Simulation summary

formula  case  theory  remark  result
zinc-blende InP  Ti_{i} migration, q=+4  DFT (r2SCAN)  -  migration barrier in all three dimensions 2.20 eV
c-BN  H in an interstitial position paired with a N vacancy  hybrid DFT (HSE06)  v_N–H_i(-1) can rearrange into a lower defect; v_N–H_i can rearrange into a lower defect; v_N can rearrange into a lower defect  complex binding energy for (V_{N}–H_{i})^- formed from V_{N}^0 + H_{i}^- (positive if bound) 4.13 eV